DFT results

| Crystal | Symmetry | System | Method | Remark | Result |
|---|---|---|---|---|---|
| CaLa2Ga3 | P4/mmm | +1.2% uniaxial strain along [001] | HSE06 hybrid DFT | - | mean atomic volume 26.3 Å^3/atom |
| As1 Ru1 Ta1 | F-43m | - | DFT-LDA | - | directionally averaged hole effective mass (harmonic mean) 0.609 mₑ |
| Cs2AuBi | Cmcm | - | r²SCAN+D3(BJ) | - | E_form -0.53 eV atom⁻¹ |
| Ba1 Cu1 Mg1 | P-6m2 | - | DFT-LDA | - | E_form 0.06 eV atom⁻¹ |
| ordered Ga0.75Al0.25P0.25As0.75 | Pmm2 | -3% biaxial strain in the (001) plane | DFT (PBEsol) | doubtful | average ε_∞ 11.61; long-wavelength index of refraction (isotropic average) 3.407 |
| Al3 As6 B1 Ga1 In1 | Cm | - | DFT-LDA | doubtful: the gap is so narrow that the bands may be inverted | directionally averaged hole effective mass (harmonic mean) 0.143 mₑ |
| LaZnGa2 | R-3m | - | PET-OMAD-S (machine-learned potential) | without LO-TO splitting | highest phonon wavenumber at q = 0 (without LO–TO splitting) 201 cm^-1 |
| Al1 La1 O8 Ta2 | Cmmm | - | evGW@r²SCAN | - | theoretical minimum direct band gap 5.130 eV |
| Rb2YGaBr6 | R-3 | on the lattice of Rb2ScGaBr6 | DFT (PBEsol) | without LO-TO splitting | highest phonon wavenumber at q = 0 (without LO–TO splitting) 195 cm^-1 |
| Ba1 Mg1 O2 | Cmcm | - | r2SCAN meta-GGA | - | mean atomic volume 15.7 Å^3/atom |
| Ga2 P2 Sr1 | R-3m | - | HSE06 hybrid DFT | - | theoretical E_gap 0.61 eV |
| As2 Li3 Y1 | P-3m1 | - | PET-OMAD-S (machine-learned potential) | - | lowest Γ-point phonon frequency excluding acoustic modes (imaginary reported as negative) 126.8 cm^-1 |
| Cu1 Ga1 Hg2 Te4 | I-42m | - | HSEsol | - | mean atomic volume 30.1 Å^3/atom |
| Mo4 Ta1 Ti3 | Pmmm | - | DFT (PBEsol) | - | Debye temperature from elastic constants 263.0 K |
| ordered Ga0.25Al0.75N | P-43m | +1.5% biaxial strain in the (001) plane | vdW-DF2 | - | mean atomic volume 11.5 Å^3/atom |
| Cr1 Fe1 Mn2 Ti2 | C2/m | - | MACE-MPA-0 (machine-learned potential) | - | lowest Γ-point phonon frequency excluding acoustic modes (imaginary reported as negative) 120.6 cm^-1 |
| F6 In2 Zr1 | C2/m | +1% uniaxial strain along [100] | r2SCAN meta-GGA | - | total energy per atom referenced to zero strain 0.204 meV per atom; uniaxial stress (tension positive) 0.361 GPa |
| N1 W1 Zr1 | Imma | on the lattice of TiWN | HSE06 hybrid DFT | - | theoretical E_gap 0.00 eV |
| Ti7Ge | Pm-3 | - | MACE-MPA-0 (machine-learned potential) | - | polycrystalline P-wave velocity 5.301 km s⁻¹; transverse acoustic velocity v_T in polycrystalline form 2.196 km s⁻¹; Debye temperature from elastic constants 291.7 K |
| Ag1 O2 Pd1 | Pmmm | - | DFT (PBEsol) | - | lowest Γ-point phonon frequency excluding acoustic modes (imaginary reported as negative) 115.5 cm^-1 |
| La2 Ni1 Pt1 Si2 | Pc | - | SCAN+rVV10 | - | E_form -1.03 eV atom⁻¹ |
| wolframite-type ScTaO4 | - | -1% uniaxial strain along [010] | r²SCAN+SOC | - | total energy per atom referenced to zero strain 0.644 meV per atom; uniaxial stress (tension positive) -1.773 GPa |
| BeZn2OTe2 | P63mc | - | r2SCAN meta-GGA | - | lowest Γ-point phonon frequency excluding acoustic modes (imaginary reported as negative) -101.8 cm^-1 |
| LiTlO2 | P3m1 | - | DFT (PBEsol) | doubtful | average ε_∞ 5.042; long-wavelength index of refraction (isotropic average) 2.245 |